PET-OMat-S (machine-learned potential) predicts that WNi₇ in P-6m2 (+1.5% uniaxial strain along [1-100]) has a strain energy of 1.939 meV/atom and a tension-positive uniaxial stress of 3.654 GPa.
r²SCAN+rVV10 predicts that MoRu₃Ni₂ in Amm2 (-2% uniaxial strain along [100]) has an electronic density of states near the Fermi level (within about 0.2 eV) of 0.972 states/eV per atom, a strain energy of 7.066 meV/atom and a tension-positive uniaxial stress of -8.713 GPa.
When SrCu2SiS4 (trigonal) is measured, the band gap is 3.04 eV. evGW@r²SCAN gives SrCu₂SiS₄ in I-42m a theoretical energy band gap of 2.6 eV.
r²SCAN+D3(BJ)-ATM gives CS₂ in Pnma an atomic volume of 26 Å3/atom.